First-principles data

We ran G0W0 from r²SCAN on trigonal actinium(III) oxide (P-3m1) and found that its calculated Eg,dir − Eg (G0W0, no excitonic effects) is 0.26 eV.
We ran G0W0 from r²SCAN on monoclinic BiIn(BO₃)₂ (C2) and found that its calculated Eg,dir − Eg (G0W0, no excitonic effects) is 0.38 eV.
We ran G0W0 from r²SCAN on CdInSbTe (R3m) and found that its calculated Eg,dir − Eg (G0W0, no excitonic effects) is 0.00 eV.
When monoclinic Mg₄ZnO₅ (C2/m) is calculated with G0W0 from r²SCAN, the calculated Eg,dir − Eg (G0W0, no excitonic effects) is 0.53 eV.
When cristobalite-like boron phosphate is calculated with G0W0 from r²SCAN, the calculated Eg,dir − Eg (G0W0, no excitonic effects) is 0.26 eV.
We ran G0W0 from r²SCAN on orthorhombic trisodium vanadate (Pmn2₁) and found that its calculated Eg,dir − Eg (G0W0, no excitonic effects) is 0.05 eV.
We ran G0W0 from r²SCAN on triclinic Na₆MgZr₃Si₂O₈(PO₄)₄ (P1) and found that its calculated Eg,dir − Eg (G0W0, no excitonic effects) is 0.00 eV.
When orthorhombic PrHf₂F₁₁ (Ibam) is calculated with G0W0 from r²SCAN (remark: 4f levels left out), the calculated Eg,dir − Eg (G0W0, no excitonic effects) is 0.08 eV.
We ran G0W0 from r²SCAN on monoclinic YAlSe₃ (P2₁/c) and found that its calculated Eg,dir − Eg (G0W0, no excitonic effects) is 0.07 eV.
When Tl2TeO3 (P21/c) is calculated with G0W0 from r²SCAN, the calculated Eg,dir − Eg (G0W0, no excitonic effects) is 0.00 eV.
We ran G0W0 from r²SCAN on Sc2In4O9 (P-3c1) and found that its calculated Eg,dir − Eg (G0W0, no excitonic effects) is 0.13 eV.
When calcium magnesium orthosilicate olivine is calculated with G0W0 from r²SCAN, the calculated Eg,dir − Eg (G0W0, no excitonic effects) is 0.00 eV.
When monoclinic AuSbSO₂F₆ (P2₁/c) is calculated with G0W0 from r²SCAN, the calculated Eg,dir − Eg (G0W0, no excitonic effects) is 0.02 eV.
We ran G0W0 from r²SCAN on SrIn2P2 (P63/mmc) and found that its calculated Eg,dir − Eg (G0W0, no excitonic effects) is 0.00 eV.
We ran G0W0 from r²SCAN on ZrO2 (Pca21) and found that its calculated Eg,dir − Eg (G0W0, no excitonic effects) is 0.15 eV.
When tialite (aluminium titanate) is calculated with G0W0 from r²SCAN, the calculated Eg,dir − Eg (G0W0, no excitonic effects) is 0.23 eV.
We ran G0W0 from r²SCAN on Ba3V4O13 (C2/c) and found that its calculated Eg,dir − Eg (G0W0, no excitonic effects) is 0.05 eV.
When cubic Cd₃BeTe₄ (P-43m) is calculated with G0W0 from r²SCAN, the calculated Eg,dir − Eg (G0W0, no excitonic effects) is 0.00 eV.
When YMoB4 (Pbam) is calculated with G0W0 from r²SCAN, the calculated Eg,dir − Eg (G0W0, no excitonic effects) is 0.10 eV.
We ran G0W0 from r²SCAN on rhombohedral Li₂TaNbO₆ (R3) and found that its calculated Eg,dir − Eg (G0W0, no excitonic effects) is 0.04 eV.
We ran G0W0 from r²SCAN on MgZn3S4 (P-43m) and found that its calculated Eg,dir − Eg (G0W0, no excitonic effects) is 0.00 eV.
We ran G0W0 from r²SCAN on Ag2CdSiSe3S (Cm) and found that its calculated Eg,dir − Eg (G0W0, no excitonic effects) is 0.11 eV.
When trigonal CaSiTeO₆ (P312) is calculated with G0W0 from r²SCAN, the calculated Eg,dir − Eg (G0W0, no excitonic effects) is 0.30 eV.
We ran G0W0 from r²SCAN on rhombohedral cesium iodate (R3m) and found that its calculated Eg,dir − Eg (G0W0, no excitonic effects) is 0.00 eV.
We ran G0W0 from r²SCAN on rhombohedral Y₆WO₁₂ (R-3) and found that its calculated Eg,dir − Eg (G0W0, no excitonic effects) is 0.06 eV.
We ran G0W0 from r²SCAN on monoclinic P₂Te₂O₉ (Cc) and found that its calculated Eg,dir − Eg (G0W0, no excitonic effects) is 0.02 eV.
When BaMg2O3 (Immm) is calculated with G0W0 from r²SCAN, the calculated Eg,dir − Eg (G0W0, no excitonic effects) is 0.22 eV.
We ran G0W0 from r²SCAN on CdC6H9N9·3H2O (Cc) and found that its calculated Eg,dir − Eg (G0W0, no excitonic effects) is 0.02 eV.
We ran G0W0 from r²SCAN on rhombohedral ZnAl₄As₄Se (R3m) and found that its calculated Eg,dir − Eg (G0W0, no excitonic effects) is 0.31 eV.
We ran G0W0 from r²SCAN on cubic KBaBiWO₆ (F-43m) and found that its calculated Eg,dir − Eg (G0W0, no excitonic effects) is 0.00 eV.
When CaAl2O4 (P21/m) is calculated with G0W0 from r²SCAN, the calculated Eg,dir − Eg (G0W0, no excitonic effects) is 0.00 eV.
We ran G0W0 from r²SCAN on LiAlO2 (I41/amd) and found that its calculated Eg,dir − Eg (G0W0, no excitonic effects) is 0.23 eV.